Computed values

formula & space group & case & theory & remark & transverse ordinary magnetoresistance Δρ/ρ$_0$ (three-axis mean, B × mean free path = 100 T·nm) [%] & transverse ordinary magnetoresistance Δρ/ρ$_0$ (three-axis mean, B × mean free path = 1000 T·nm) [%] & longitudinal orbital magnetoresistance Δρ/ρ at Bℓ = 100 T nm, averaged over three axes [%] & longitudinal orbital magnetoresistance Δρ/ρ at Bℓ = 1000 T nm, averaged over three axes [%] \\
\hline
Cr$_2$Ti & Fd$\bar{3}$m, No. 227 & r2SCAN structure & LAK + Boltzmann transport with a constant mean free path & not checked against measurements & 0.56 & 22 & 0.087 & 3.5 \\
CNb$_2$P & P6$_3$/mmc, No. 194 & r2SCAN structure & LAK + Boltzmann transport with a constant mean free path & not checked against measurements & 1.2 & 31 & 0.41 & 12 \\
BaPPt & P2$_1$3, No. 198 & r2SCAN structure & r2SCAN + Boltzmann transport with a constant mean free path & not checked against measurements & 2.3 & 140 & 0.50 & 6.9 \\
CPbSc$_3$ & Pm$\bar{3}$m, No. 221 & r2SCAN structure & r2SCAN + Boltzmann transport with a constant mean free path & not checked against measurements & 0.26 & 11 & 0.055 & 1.3 \\
Al$_3$Zr$_2$ & Fdd2, No. 43 & r2SCAN structure, axes c < a < b & r2SCAN with spin–orbit coupling + Boltzmann transport with a constant mean free path & not checked against measurements & 1.5 & 42 & 0.51 & 15 \\
Rh2Si & Pnma & r2SCAN structure, axes b < a < c & r2SCAN + Boltzmann transport with a constant mean free path & not checked against measurements & 3.0 & 69 & 1.3 & 23 \\
B$_4$Rh$_5$ & P6$_3$/mmc, No. 194 & r2SCAN structure & PBEsol + Boltzmann transport with a constant mean free path & not checked against measurements & 2.4 & 56 & 1.2 & 19 \\
B$_4$LuNi & Pbam, No. 55 & r2SCAN structure, axes c < a < b & r2SCAN with spin–orbit coupling + Boltzmann transport with a constant mean free path & not checked against measurements & 3.3 & 82 & 1.1 & 15 \\
TlCuSe2 & I-42d & r2SCAN structure & HSE06 + Boltzmann transport with a constant mean free path & not checked against measurements; its Fermi surface is small, so slight doping could change this greatly; it has a gap, or nearly one, in some functional, so may be no metal & 9.8 & 500 & 0.94 & 7.3 \\
CuLaPb & P6$_3$/mmc, No. 194 & r2SCAN structure & HSE06 + Boltzmann transport with a constant mean free path & not checked against measurements & 3.5 & 98 & 0.70 & 12 \\
CaBe2Ge2-type Ge$_2$LaPt$_2$ & - & r2SCAN structure & HSE06 + Boltzmann transport with a constant mean free path & not checked against measurements & 1.9 & 51 & 0.63 & 13 \\
HgLaPd & P$\bar{6}$2m, No. 189 & r2SCAN structure & HSE06 + Boltzmann transport with a constant mean free path & not checked against measurements & 2.9 & 67 & 1.2 & 26 \\